Computed values

Task: estimate the GFN1-xTB (tight binding) result for Ga$_{4}$N$_{3}$As (P3m1) (uniaxial strain ∥ [1$\bar{1}$00]: +3%).
Answer: volume per atom 15.9 Å³ per atom

Task: estimate the GFN1-xTB (tight binding) result for 4H-SiC (P63mc) (-4.5% biaxial strain in the (0001) plane).
Answer: elastic strain energy 75.87 meV per atom and mean in-plane stress σ$_{∥}$ (positive = tensile) -25.45 GPa

Task: estimate the GGA-PBE result for ZnS (P6$_{3}$/mmc).
Answer: ΔE relative to P63mc (form 1) 337.6 meV per atom

Task: estimate the GGA-PBE result for AgNiAl$_{3}$ (P3m1).
Answer: ρλ along the c-axis 19.87 10⁻¹⁶ Ω m²